First-principles data

r²SCAN+rVV10 gives the Sc2FePt(110) surface (P4/mmm) (6.7 Å film) a surface energy γ of 1.72 J/m^2. rMS-RPBEl gives K8Na3Tl13 (R-3m) an electronic density of states near the Fermi level (within about 0.4 eV) of 0.445 states/eV per atom. DFT (r2SCAN) gives a neutral indium antisite on the palladium site (site 1 of 2) in CaPd6In6 (C2/m) (26-atom cell) an electronic density of states near the Fermi level (within about 0.4 eV) of 0.418 states/eV per atom. hybrid DFT (HSE06) gives PbFe2P4O14 (P-1) (remark: not the ground state) a computed widest gap in the density of states around E_F of 3.744 eV, a computed E_LUMO − E_HOMO of 3.744 eV and a max. atomic spin moment m_s of 4.242 μB. PBEsol+DMFT gives CsCo2Se2 (I4/mmm) a max. long-lived d moment (PM state) of 1.717 μB and a largest instantaneous d-shell magnetic moment of 1.964 μB. DFT (r2SCAN) gives La4Co2ZnCd2 (Pm) an electronic density of states near the Fermi level (within about 0.4 eV) of 0.834 states/eV per atom. optPBE-vdW predicts that LaCrCl3F3 (Fmm2) has a mean atomic volume of 25.4 Å³ per atom. DFT (r2SCAN) predicts that a substitutional lead impurity at the hafnium site (site 2 of 2) in Hf3Ti4N7 (R-3m) (11.1% Pb) has a length of lattice vector a of 3.128 Å, a unit-cell edge length c of 53.10 Å, an avg. dopant–NN distance (6 neighbors) of 2.447 Å and a ΔV/V (per-atom volumes) of 2.638 %. hybrid DFT (HSE06) gives the Zr3O2(10-11) surface (R-3c) (11.5 Å film) a workfunction of 2.81 eV. DFT (PBEsol) gives AlB5N6 (C2) an E_form of -1.19 eV atom⁻¹. hybrid DFT (HSE06) predicts that the Ca2Au3Zn6(10-10) surface (P-62m) (13.2 Å film) (remark: doubtful) has an electronic density of states near the Fermi level (within about 0.2 eV) of 0.314 states/eV per atom. MS-PBEl predicts that the (0001) surface of SnTe2 (P-3m1) (22.8 Å film) has a workfunction of 4.89 eV. BEEF-vdW predicts that the CoNiAl6(11-20) surface (R3m) (6.9 Å film) has a net magnetic moment μ of 0.22 Bohr magnetons per atom. PET-OMat-S (machine-learned potential) gives TaSb (P213) a compression modulus of 138 GPa. DFT (PBEsol) gives the (010) surface of LuSeO3Cl (Pnma) (6.8 Å film) an ionisation energy of 7.31 eV. DFT (r2SCAN) gives a neutral vacant copper site in Co7Cu (Fm-3m) (32-atom cell) (remark: doubtful) a total spin moment m_s of the cell of 52.21 μB. DFT-LDA predicts that Cd substituting for Au in Au2Pd3Sn2 (C2/m) (1 in 8) has an electronic density of states near the Fermi level (within about 0.4 eV) of 0.380 states/eV per atom. DFT (PBEsol) gives Zn substituting for Al in Ta5Al3C (P-31m) (1 in 18) a substitution energy E_sub of 0.57 eV. revTPSS predicts that HfTiNbMn3 (I4/mmm) (remark: doubtful: it includes the strain energy of another functional's geometry) has an E_form of -0.15 eV atom⁻¹. hybrid DFT (HSE06) gives Cu4Sn3Pb5 (P-43m) (remark: doubtful) an electronic density of states near the Fermi level (within about 0.4 eV) of 0.531 states/eV per atom. DFT (r2SCAN) predicts that the (11-20) surface of Nb3VGa2C2 (P3m1) (7.7 Å film) has an electronic density of states near the Fermi level (within about 0.2 eV) of 0.659 states/eV per atom. hybrid DFT (HSE06) gives ditin trioxide (Sn2O3) (R-3) a median of the optical transition energies of 7.141 eV. SCAN+rVV10 gives the BaSr2Zn(110) surface (P4mm) (11.4 Å film) (remark: doubtful) an electronic density of states near the Fermi level (within about 0.2 eV) of 1.260 states/eV per atom. MACE-MPA-0 (machine-learned potential) gives FeCo6Pd2 (C2/m) a Hill shear modulus of 85.84 GPa, an E_VRH of 221.2 GPa, a ν (Hill average) of 0.289, a polycrystalline P-wave velocity of 5.561 km/s, a v_t (polycrystal) of 3.031 km/s and a θ_D from elastic constants of 436.2 K. hybrid DFT (HSE06) predicts that the TaWCo4(10-10) surface (P63mc) (8.1 Å film) has a computed bandgap of 0.00 eV. r²SCAN+SOC predicts that the MoAl(100) surface (P4/nmm) (8.0 Å film) has an electronic density of states near the Fermi level (within about 0.2 eV) of 0.850 states/eV per atom. hybrid DFT (HSE06) gives Ti4GaC2Se (P-6m2) (remark: doubtful: it includes the strain energy of another functional's geometry) an E_form of -1.05 eV atom⁻¹. DFT (r2SCAN) gives the TiRh5(100) surface (Cmmm) (3.8 Å film) a workfunction of 4.75 eV. DFT (PBEsol) gives a substitutional aluminum impurity at the tin site in Y6CoSn2 (P31m) (1 in 6) a substitution energy E_sub of 1.12 eV. hybrid DFT (HSE06) predicts that a neutral titanium antisite on the tantalum site (next to 5 Si, 6 Ta and 4 Ti) in Ti5Ta5Si6 (Amm2) (32-atom cell) has an electronic density of states near the Fermi level (within about 0.4 eV) of 0.530 states/eV per atom. r²SCAN-L gives CsKRb2Ca4As4 (I4mm) an optical absorption threshold at 10 per micron of 2.395 eV, a reflectivity R(λ = 589 nm) of 26.49 %, an index of refraction n for 589 nm light of 3.106, an Im(ñ) at 589 nm of 0.203, an index of refraction n for 193 nm light of 1.094 and an Im(ñ) at 193 nm of 1.176. DFT (r2SCAN) gives a substitutional antimony impurity at the arsenic site in BaCuAs (I41md) (1 in 10) a length of lattice vector a of 4.488 Å, a unit-cell edge length c of 15.07 Å, an avg. dopant–NN distance (3 neighbors) of 2.665 Å and a ΔV/V (per-atom volumes) of 1.668 %.